When the reaction O-SnMe3* + H2O → O-SnMe2(OH)* + CH4 (co-reactant's ligand exchange; following O-H* + SnMe4 → O-SnMe3* + CH4; the grafted Sn is bonded to one O of the surface) on OH-terminated α-cristobalite SiO2(101) with 4.9 OH nm⁻² as single silanols (in-plane supercell area of 1.63 nm²) is calculated with HSE06-D3(BJ)//r²SCAN+rVV10, the computed thin-slab band gap with surface states for the starting surface is 6.49 eV, the E_HOMO − E_vac of the slab before the reaction step is -7.56 eV, the vacuum-aligned lowest empty level of the slab before the surface reaction is -1.07 eV, the computed band gap Eg of the thin slab with surface states at the transition-state geometry is 5.56 eV, the computed post-reaction bandgap of the thin slab with surface states included and any volatile product desorbed is 6.77 eV and the energy of the slab's highest occupied state with respect to vacuum after reaction and desorption of any gaseous byproduct is -7.93 eV.
When the etch step (*Si)SiF3 + Cl2(g) → *SiCl + SiClF3(g) (Cl2 breaking the last Si-Si back bond; once the site has reacted with 2 F2) on Si(111) with a single fluorine atom chemisorbed on each first-layer silicon atom (simulation cell of 1.15 nm²) is calculated with HSE06-D3(BJ)//r²SCAN+rVV10 (remark: an adsorbed atom starts beneath the surface; its k-points omit Γ, so the gap may be too wide; may include the relief of strain in an etched pit), the computed Eg (thin slab with surface states, after the step, any gaseous product desorbed) is 1.93 eV, the slab HOMO energy vs. vacuum after reaction, with any gas-phase product removed is -7.23 eV and the vacuum-aligned lowest unoccupied level of the product slab, free of gaseous products is -5.30 eV.